Computed values

crystal, symmetry, case, functional, remark, result
tetragonal ordered Mg0.5Hg0.25Cd0.25Se, No. 121, p-type conduction, HSE06 + spin-orbit coupling, -, absolute Seebeck coefficient S(T = 600 K) at doping level N = 1e+18 cm⁻³ 637 μV/K; absolute Seebeck coefficient S(T = 600 K) at doping level N = 1e+19 cm⁻³ 441 μV/K; absolute Seebeck coefficient S(T = 600 K) at doping level N = 1e+20 cm⁻³ 254 μV/K; absolute Seebeck coefficient S(T = 600 K) at doping level N = 1e+21 cm⁻³ 108 μV/K
monoclinic RhSiTe, No. 14, conduction-band electrons, r2SCAN + spin-orbit coupling, "The undoped crystal's own electrons and holes change the coefficient by 10 μV/K or more up to 10¹⁸ per cm³ at 600 K and up to 10¹⁹ at 900 K, and the second set's often at heavier doping and lower temperature too. Those values, of which some even have their sign reversed, hang on the gap, and on giving electrons and holes the same relaxation time. r2SCAN usually makes a gap too narrow. HSE06 gives these bands a gap of 0.95 eV", absolute Seebeck coefficient S(T = 600 K) at doping level N = 1e+18 cm⁻³ -542 μV/K; absolute Seebeck coefficient S(T = 600 K) at doping level N = 1e+19 cm⁻³ -403 μV/K; absolute Seebeck coefficient S(T = 600 K) at doping level N = 1e+20 cm⁻³ -242 μV/K; absolute Seebeck coefficient S(T = 600 K) at doping level N = 1e+21 cm⁻³ -132 μV/K
La2NCl3, Ibam, holes, r2SCAN + spin-orbit coupling, -, absolute Seebeck coefficient S(T = 600 K) at doping level N = 1e+18 cm⁻³ 746 μV/K; absolute Seebeck coefficient S(T = 600 K) at doping level N = 1e+19 cm⁻³ 548 μV/K; absolute Seebeck coefficient S(T = 600 K) at doping level N = 1e+20 cm⁻³ 353 μV/K; absolute Seebeck coefficient S(T = 600 K) at doping level N = 1e+21 cm⁻³ 179 μV/K
orthorhombic Ca2HfS4, No. 65, p-type conduction, r2SCAN + spin-orbit coupling, -, absolute Seebeck coefficient S(T = 600 K) at doping level N = 1e+18 cm⁻³ 662 μV/K; absolute Seebeck coefficient S(T = 600 K) at doping level N = 1e+19 cm⁻³ 465 μV/K; absolute Seebeck coefficient S(T = 600 K) at doping level N = 1e+20 cm⁻³ 285 μV/K; absolute Seebeck coefficient S(T = 600 K) at doping level N = 1e+21 cm⁻³ 148 μV/K
monoclinic BeSnAsP, No. 9, p-type conduction, r2SCAN + spin-orbit coupling, "The undoped crystal's own electrons and holes change the coefficient by 10 μV/K or more up to 10¹⁸ per cm³ at 900 K, and the second set's often at heavier doping and lower temperature too. Those values hang on the gap, and on giving electrons and holes the same relaxation time. r2SCAN usually makes a gap too narrow. HSE06 gives these bands a gap of 1.34 eV", absolute Seebeck coefficient S(T = 600 K) at doping level N = 1e+18 cm⁻³ 522 μV/K; absolute Seebeck coefficient S(T = 600 K) at doping level N = 1e+19 cm⁻³ 330 μV/K; absolute Seebeck coefficient S(T = 600 K) at doping level N = 1e+20 cm⁻³ 172 μV/K; absolute Seebeck coefficient S(T = 600 K) at doping level N = 1e+21 cm⁻³ 70 μV/K
orthorhombic SrCuScSeS2, No. 63, p-type conduction, r2SCAN + spin-orbit coupling, "The undoped crystal's own electrons and holes change the coefficient by 10 μV/K or more up to 10¹⁸ per cm³ at 900 K, and the second set's often at heavier doping and lower temperature too. Those values hang on the gap, and on giving electrons and holes the same relaxation time. r2SCAN usually makes a gap too narrow. HSE06 gives these bands a gap of 1.68 eV", absolute Seebeck coefficient S(T = 600 K) at doping level N = 1e+18 cm⁻³ 629 μV/K; absolute Seebeck coefficient S(T = 600 K) at doping level N = 1e+19 cm⁻³ 432 μV/K; absolute Seebeck coefficient S(T = 600 K) at doping level N = 1e+20 cm⁻³ 248 μV/K; absolute Seebeck coefficient S(T = 600 K) at doping level N = 1e+21 cm⁻³ 98 μV/K
orthorhombic YAl2N3, No. 36, p-type conduction, r2SCAN + spin-orbit coupling, -, absolute Seebeck coefficient S(T = 600 K) at doping level N = 1e+18 cm⁻³ 678 μV/K; absolute Seebeck coefficient S(T = 600 K) at doping level N = 1e+19 cm⁻³ 480 μV/K; absolute Seebeck coefficient S(T = 600 K) at doping level N = 1e+20 cm⁻³ 291 μV/K; absolute Seebeck coefficient S(T = 600 K) at doping level N = 1e+21 cm⁻³ 142 μV/K
NASICON-type AgSn2(PO4)3, -, p-type conduction, r2SCAN + spin-orbit coupling, "The holes are so heavy that they may hop rather than move in bands, which the calculation assumes", absolute Seebeck coefficient S(T = 600 K) at doping level N = 1e+18 cm⁻³ 770 μV/K; absolute Seebeck coefficient S(T = 600 K) at doping level N = 1e+19 cm⁻³ 571 μV/K; absolute Seebeck coefficient S(T = 600 K) at doping level N = 1e+20 cm⁻³ 373 μV/K; absolute Seebeck coefficient S(T = 600 K) at doping level N = 1e+21 cm⁻³ 175 μV/K
triclinic C10H18O4Pb, No. 2, conduction-band electrons, HSE06 + spin-orbit coupling, "The electrons are so heavy that they may hop rather than move in bands, which the calculation assumes", absolute Seebeck coefficient S(T = 600 K) at doping level N = 1e+18 cm⁻³ -696 μV/K; absolute Seebeck coefficient S(T = 600 K) at doping level N = 1e+19 cm⁻³ -498 μV/K; absolute Seebeck coefficient S(T = 600 K) at doping level N = 1e+20 cm⁻³ -298 μV/K; absolute Seebeck coefficient S(T = 600 K) at doping level N = 1e+21 cm⁻³ -96 μV/K
Y2RhSbO7, Imma, holes, r2SCAN + spin-orbit coupling, -, absolute Seebeck coefficient S(T = 600 K) at doping level N = 1e+18 cm⁻³ 657 μV/K; absolute Seebeck coefficient S(T = 600 K) at doping level N = 1e+19 cm⁻³ 459 μV/K; absolute Seebeck coefficient S(T = 600 K) at doping level N = 1e+20 cm⁻³ 265 μV/K; absolute Seebeck coefficient S(T = 600 K) at doping level N = 1e+21 cm⁻³ 96 μV/K
Ca3TeO6, P21/c, holes, r2SCAN + spin-orbit coupling, -, absolute Seebeck coefficient S(T = 600 K) at doping level N = 1e+18 cm⁻³ 826 μV/K; absolute Seebeck coefficient S(T = 600 K) at doping level N = 1e+19 cm⁻³ 627 μV/K; absolute Seebeck coefficient S(T = 600 K) at doping level N = 1e+20 cm⁻³ 429 μV/K; absolute Seebeck coefficient S(T = 600 K) at doping level N = 1e+21 cm⁻³ 230 μV/K
tetragonal Ag2SiP2, No. 122, conduction-band electrons, HSE06 + spin-orbit coupling, -, absolute Seebeck coefficient S(T = 600 K) at doping level N = 1e+18 cm⁻³ -422 μV/K; absolute Seebeck coefficient S(T = 600 K) at doping level N = 1e+19 cm⁻³ -229 μV/K; absolute Seebeck coefficient S(T = 600 K) at doping level N = 1e+20 cm⁻³ -71 μV/K
IrBiAs, P21/c, electrons, r2SCAN + spin-orbit coupling, "The undoped crystal's own electrons and holes change the coefficient by 10 μV/K or more up to 10¹⁹ per cm³ at 300 K, up to 10¹⁹ at 600 K and up to 10²⁰ at 900 K, and the second set's often at heavier doping and lower temperature too. Those values, of which some even have their sign reversed, hang on the gap, and on giving electrons and holes the same relaxation time. r2SCAN usually makes a gap too narrow. HSE06 gives these bands a gap of 0.35 eV", absolute Seebeck coefficient S(T = 600 K) at doping level N = 1e+18 cm⁻³ 21 μV/K; absolute Seebeck coefficient S(T = 600 K) at doping level N = 1e+19 cm⁻³ -68 μV/K; absolute Seebeck coefficient S(T = 600 K) at doping level N = 1e+20 cm⁻³ -159 μV/K; absolute Seebeck coefficient S(T = 600 K) at doping level N = 1e+21 cm⁻³ -63 μV/K
orthorhombic BaLaGaO4, No. 19, conduction-band electrons, r2SCAN + spin-orbit coupling, -, absolute Seebeck coefficient S(T = 600 K) at doping level N = 1e+18 cm⁻³ -656 μV/K; absolute Seebeck coefficient S(T = 600 K) at doping level N = 1e+19 cm⁻³ -459 μV/K; absolute Seebeck coefficient S(T = 600 K) at doping level N = 1e+20 cm⁻³ -267 μV/K; absolute Seebeck coefficient S(T = 600 K) at doping level N = 1e+21 cm⁻³ -94 μV/K
Sr(BH4)2, Pbcn, holes, r2SCAN + spin-orbit coupling, -, absolute Seebeck coefficient S(T = 600 K) at doping level N = 1e+18 cm⁻³ 698 μV/K; absolute Seebeck coefficient S(T = 600 K) at doping level N = 1e+19 cm⁻³ 500 μV/K; absolute Seebeck coefficient S(T = 600 K) at doping level N = 1e+20 cm⁻³ 308 μV/K; absolute Seebeck coefficient S(T = 600 K) at doping level N = 1e+21 cm⁻³ 143 μV/K
orthorhombic Na2Mg2RuH8, No. 55, conduction-band electrons, HSE06 + spin-orbit coupling, -, absolute Seebeck coefficient S(T = 600 K) at doping level N = 1e+18 cm⁻³ -657 μV/K; absolute Seebeck coefficient S(T = 600 K) at doping level N = 1e+19 cm⁻³ -459 μV/K; absolute Seebeck coefficient S(T = 600 K) at doping level N = 1e+20 cm⁻³ -262 μV/K; absolute Seebeck coefficient S(T = 600 K) at doping level N = 1e+21 cm⁻³ -89 μV/K